Computed values

Compound	Case	Functional	Remark	Result
amorphous GaZnO_x (Ga/Zn = 5/1)	O atom (bonded to 2 Ga and 1 Zn at 1.83 to 1.94 Å), defect-free, quenched sample 4	LAK on r²SCAN geometries	such values missed their lab check; a learned potential made the glass	quadrupole coupling C_Q of ¹⁷O 4.41 MHz
amorphous GaZnO_x (Ga/Zn = 1/1)	O atom (bonded to 2 Ga and 1 Zn; 3.16 Å from the defect) at interstitial H (charge +1; as a hydroxyl; nearest metals Ga at 2.4 Å, Zn at 2.4 Å, Ga at 2.7 Å, Ga at 2.7 Å and Zn at 2.9 Å)	LAK on r²SCAN geometries	such values missed their lab check; a learned potential made the glass; includes a lasting rearrangement of the glass	quadrupole coupling C_Q of ¹⁷O 3.79 MHz
amorphous GaZnO_x (Ga/Zn = 1/2)	O atom (bonded to 1 Ga and 3 Zn; to 1 Ga and 2 Zn without the defect; 2.78 Å from the defect) at interstitial H (charge -1; as H on metal; nearest metals Ga at 1.7 Å, Zn at 1.7 Å, Ga at 2.6 Å, Zn at 2.9 Å and Zn at 3.3 Å)	DFT (r2SCAN)	such values missed their lab check; a learned potential made the glass; usually not the lowest form at this charge	quadrupole coupling C_Q of ¹⁷O 3.72 MHz; field-gradient asymmetry η 0.86
amorphous InZnO_x (In/Zn = 1/2)	O atom (bonded to 3 In and 1 Zn; to 2 In and 2 Zn without the defect; 1.91 Å from the defect) at an O vacancy holding one H (charge +1; as H on metal; the missing O was bonded to 1 In and 3 Zn; nearest metals Zn at 1.7 Å, In at 1.9 Å, Zn at 2.2 Å, Zn at 2.7 Å and In at 3.3 Å)	DFT (r2SCAN)	such values missed their lab check; a learned potential made the glass	quadrupole coupling C_Q of ¹⁷O 2.80 MHz; field-gradient asymmetry η 0.77
amorphous InZnO_x (In/Zn = 2/1)	O atom (bonded to 2 In and 2 Zn; 3.70 Å from the defect) at an O vacancy (charge +2; the missing O was bonded to 3 In; nearest metals In at 1.9 Å, In at 2.2 Å, In at 2.5 Å, In at 3.0 Å and In at 3.2 Å)	HSE06 on r²SCAN geometries	such values missed their lab check; a learned potential made the glass	quadrupole coupling C_Q of ¹⁷O -3.03 MHz
a-In–Ga–Zn–O with cation ratio In:Ga:Zn = 4:1:1	O atom (bonded to 3 In at 2.00 to 2.15 Å), defect-free, quenched sample 6	r²SCAN with semicore states	such values missed their lab check; a learned potential made the glass	quadrupole coupling C_Q of ¹⁷O 5.65 MHz
amorphous InZnO_x (In/Zn = 1/3)	O atom (bonded to 2 In and 2 Zn; 3.85 Å from the defect) at interstitial H (charge +1; as a hydroxyl; nearest metals Zn at 2.2 Å, Zn at 2.5 Å, In at 2.7 Å, In at 2.8 Å and Zn at 2.8 Å)	LAK on r²SCAN geometries	such values missed their lab check; a learned potential made the glass	quadrupole coupling C_Q of ¹⁷O -2.01 MHz
amorphous In-Ga-Zn oxide (In:Ga:Zn = 3:1:1)	O atom (bonded to 2 In and 1 Ga; to 3 In and 1 Ga without the defect; 3.16 Å from the defect) at an O vacancy (charge +2; the missing O was bonded to 4 In; nearest metals In at 2.2 Å, In at 2.5 Å, In at 2.6 Å, In at 2.7 Å and In at 3.1 Å)	LAK on r²SCAN geometries	such values missed their lab check; a learned potential made the glass	quadrupole coupling C_Q of ¹⁷O 4.54 MHz